DFT-r2SCAN predicts that CuAu-I ordered InGaAs₂ has a shear modulus of elasticity of 36 GPa and a Young modulus of 91 GPa. r2SCANh predicts that SrCu6O4 (Pban) has a formation energy per atom of -0.95 eV atom⁻¹. r2SCAN+rVV10 predicts that Nb2O3F3 (C2/c) (remark: the magnetic order is undecided) has a magnetization M of 0.00 μB/atom. Boltzmann equation in PET-MAD, on a structure that the potential relaxed and DFT didn't predicts that SnGeO₄ (#65) (temperature: 300, grain: 20) has an average phonon thermal conductivity at 300 K from Boltzmann transport with an ML potential of 31.99 W/(m K), a κ_L along the highest-κ_L direction (BTE, MLIP, 300 K) of 37.06 W/(m K), a Boltzmann-transport lattice thermal conductivity κ_l along the poorest-conducting direction at 300 K from a machine-learned force field of 23.34 W/(m K), a ratio of largest to smallest principal lattice thermal conductivity at 300 K from the phonon Boltzmann equation with a machine-learnt potential of 1.59, an average isotopically pure lattice thermal conductivity at 300 K (BTE, machine-learning potential) of 33.33 W/(m K) and a mean relative phonon linewidth at 300 K (BTE, machine-learning potential) of 1.07 %. DFT-PBEsol gives La₃GaO₆(213̄4) (#148) a surface formation energy of 0.83 J/m². r2SCAN+rVV10 gives GaIrSe3 (Pnma) a shear modulus of elasticity of 20 GPa and a Young modulus of 52 GPa. a thermal average over PBEsol's bands (fitted to HSE06's, with spin-orbit coupling) predicts that Cu₂AuNbTe₄ (#111) (carriers: holes) has a m*_h,cond (HSE06 bands) of 0.396 m_e. DFT-r2SCAN gives Tl₂AgICl₂ (#65) a calculated bandgap of 2.03 eV. DFT-r2SCAN predicts that MgNi₃Rh₃P₄ (#187) has a shear modulus of elasticity of 63 GPa and a Young modulus of 172 GPa. DFT-PBEsol predicts that ScMgRhSn (#216) has a density of 6.93 g/cm³ and a decomposition energy (negative if stable) of 74 meV/atom. DFT-r2SCAN gives KCo₄Te₄ (#38) a magnetization M of 0.00 μB/atom. rev-vdW-DF2 gives LiMgBN₂ (#119) a magnetization M of 0.00 μB/atom. DFT-r2SCAN gives Sr₂LaZnTe₂ (#164) a volume of 35.7 A^3/atom. DFT-HSE06 predicts that KNi₂CoO₆ (#63) (temperature: 300) has a largest eigenvalue of the κ_l tensor at 300 K (HSE06 + BTE) of 66.10 W/(m K), a directionally averaged lattice thermal conductivity κ_L of the isotopically pure crystal at 300 K from the HSE06 phonon BTE of 44.95 W/(m K), a 4ph share of the total scattering rate of heat-carrying phonons at 300 K (HSE06 phonon BTE) of 8.8 %, a HSE06 BTE mean free path Λ_50 at 50% thermal conductivity accumulation at 300 K of 46.5 nm, an aa component of the lattice thermal conductivity tensor at 300 K (phonon Boltzmann equation, DFT-HSE06) of 57.01 W/(m K) and a BTE-calculated LTC along the b axis at 300 K using HSE06 of 66.10 W/(m K). DFT-r2SCAN gives YSbSe₃ (#62) a formation energy per atom of -1.17 eV atom⁻¹. Boltzmann equation in r2SCAN predicts that KNbMo₂Si₆N₁₂ (#155) has a fractional contribution of intermode tunnelling to κ_ph at T = 300 K from the phonon Boltzmann equation in r2SCAN of 2.01 %, a lattice thermal conductivity anisotropy κ_max/κ_min at 300 K (r2SCAN) of 47.6, a lowest directional κ_L at 300 K (r2SCAN) of 1.94 W/(m K), a r2SCAN average phonon linewidth-to-frequency ratio at 300 K of 0.3 % and a BTE-calculated mean phonon thermal conductivity κ_ph at 300 K using the r²SCAN functional of 62.20 W/(m K). r2SCAN with the coupling to phonons predicts that AcHg2 (Imma) has an electronic specific heat coefficient γ calculated with r2SCAN of 11.90 mJ/(mol K²). r2SCAN+U gives CuScO₃ (#161) a bulk modulus B of 174 GPa. r2SCAN+rVV10, from the Fermi surface predicts that SnBi₃Sb₆ (#160) has an average unscreened plasma frequency of 3.19 eV. the Boltzmann equation for a metal (r2SCAN, scaled by Ziman's formula, with PBEsol's spin-orbit correction) gives ScHf2ZrOs4 (I4/mmm) (spin-orbit: if heavy) a phonon-limited resistivity at 77 K from the Ziman formula (r2SCAN, including any spin-orbit correction) of 0.56 μΩ-cm. DFT-r2SCAN gives Be₂Si₂As₃P (#5) a density of 3.73 g/cm³, a decomposition energy (negative if stable) of 4 meV/atom and an energy of cohesion of 3.94 eV atom⁻¹. DFT-r2SCAN predicts that Ge₂Nb₂N₅ (#194) has a shear modulus of elasticity of 76 GPa and a Young modulus of 184 GPa. DFT-r2SCAN predicts that KIr₂O₄ (#11) has a volume of 14.9 A^3/atom. Boltzmann equation in the hybrid HSE06, with Sc's mass set to 88.9 predicts that scheelite-type lithium scandium tetrafluoride (temperature: 300, mass of: Sc, mass: 88.9) has a κ_C/(κ_P + κ_C) at T = 300 K (phonon BTE, HSE06, mass substitution on one element) of 19.84 %, a proportion of heat-carrying phonon scattering due to 4-phonon interactions at 300 K (Peierls-Boltzmann equation, HSE06 hybrid functional, one element assigned a different mass) of 8.0 %, a Λ_50% of κ_L accumulation (300 K, BTE, HSE06, one element's mass changed) of 12.0 nm, a κ_lat(300 K) along the a axis from the BTE with HSE06 force constants and mass substitution on one element of 3.72 W/(m K), a b-axis lattice thermal conductivity κ_lat at 300 K with mass substitution on one element (HSE06, phonon BTE) of 3.72 W/(m K) and a κ_ph parallel to c at 300 K from the Peierls–Boltzmann equation at the HSE06 level, with one element assigned a different mass of 3.72 W/(m K).